DFT results

| formula | symmetry | case | method | remark | result | experimental value |
|---|---|---|---|---|---|---|
| InAlPo2 | I4/mcm, #140 | - | DFT-r2SCAN | - | average volume per atom 33.3 Å^3/atom | - |
| Sb2Se3 | P2_1/m, #11 | - | optB88-vdW | doubtful: it includes the strain energy of another functional's geometry | E_f -0.18 eV/atom | Sb2Se3 (Pnma): formation enthalpy -127.7 kJ/mol (298 K) |
| Ca5Ge3O | Fmmm, #69 | cobalt dopant on a germanium site (Co_Ge) (8-fold site), site fraction 1/12 | DFT-r2SCAN | - | length of lattice vector a 10.90 Å; cell length b 10.90 Å; unit-cell edge length c 14.79 Å; average distance from the impurity site to the 8 nearest atoms 3.320 Å; relative change in volume per atom -0.397 % | - |
| BaPt2InSn(010) | P2_1/m, #11 | t_film = 9.3 Å | DFT-r2SCAN | - | surface energy σ 0.79 J m⁻² | - |
| Nb5Al3 | - | (101)-oriented slab, with a thickness of about 11 Å | DFT-r2SCAN | - | electronic density of states near the Fermi level (within about 0.2 eV) 0.812 states/eV per atom | - |
| YCuAl2 | C2/m | neutral Cu vacancy (site 2 of 2), 36-atom cell | AM05 | - | electronic density of states near the Fermi level (within about 0.4 eV) 0.557 states/eV per atom | - |
| Ge4Si | I4_1/amd, #141 | - | DFT-r2SCAN | - | E_f 0.01 eV/atom | - |
| Zr3Ag5(110) | P4/mmm, #123 | t_film = 9.4 Å | HISS | - | calculated E_gap 0.00 eV | - |
| Cd3Zn3TeS3Se2 | Cm, #8 | - | DFT-HSE06 | - | calculated widest DOS gap near the Fermi level EF 1.719 eV; calculated energy gap between occupied and unoccupied states 1.719 eV | - |
| MgZn2WN4 | I-42m, #121 | - | N12 | - | CBM effective mass 0.64 m_e | - |
| ZrTi2InB | P2/m, #10 | hafnium dopant on a zirconium site (Hf_Zr), site fraction 1/6 | DFT-r2SCAN | - | length of lattice vector a 4.365 Å; cell length b 4.365 Å; unit-cell edge length c 4.587 Å; average distance from the impurity site to the 2 nearest atoms 2.273 Å; relative change in volume per atom -0.322 % | - |
| Nb3V3Pt2(10-10) | R32, #155 | t_film = 4.0 Å | MACE-MPA-0 (machine-learned potential) | - | surface energy σ 2.34 J m⁻² | - |
| NiCuAl | Cmcm | (001) surface, 9.5 Å film | DFT (LDA) | - | electronic density of states near the Fermi level (within about 0.2 eV) 0.434 states/eV per atom | - |
| VCuAl | - | (001) film, about 8 Å thick | DFT-PBEsol | - | length of lattice vector a 3.057 Å; nearest-neighbor distance averaged over all atoms 2.459 Å; vertical distance between the top and bottom atoms 6.776 Å | - |
| CsReF8 | P4/nmm | Rb substituting for Cs, 1 in 4 | RS-DDH | - | calculated widest DOS gap near the Fermi level EF 6.393 eV; calculated energy gap between occupied and unoccupied states 6.393 eV | - |
| RhPdCu6 | P4/mmm, #123 | neutral palladium-site vacancy (V_Pd), 32-atom supercell | DFT-r2SCAN | - | electronic density of states near the Fermi level (within about 0.4 eV) 0.641 states/eV per atom | - |